Calculated properties

With GGA-PBEsol, we obtain for Y2ScAlN4 (Cm, No. 8) a reciprocal of the direction-averaged inverse hole effective mass of 0.610 m_e, a VRH shear modulus G of 102.2 GPa, a Hill Young's modulus E_H of 256.0 GPa, an isotropic Poisson ratio (VRH) of 0.253 and a v_L (polycrystal) of 7.737 km s⁻¹.

Calculations on MgHg2SeTe2 (P3m1, No. 156) with PET-MAD-S 1.6 (machine-learned potential) yield a VRH shear modulus G of 8.97 GPa, a Hill Young's modulus E_H of 25.03 GPa, an elastic stiffness coefficient c11 of 58.67 GPa, an elastic stiffness coefficient c12 of 30.49 GPa, an elastic stiffness coefficient c13 of 28.93 GPa and an elastic stiffness coefficient c33 of 62.67 GPa.

With MACE-MPA-0 (machine-learned potential), we obtain for CrMnO3 (R-3, No. 148) (remark: without LO-TO splitting) an ω_max(Γ) of 477 1/cm.

With Stillinger-Weber (force field), we obtain for Hg3ZnSe2TeS (Pm, No. 6) (biaxially strained by +1% in the (001) plane) a volume of 27 Å³/atom.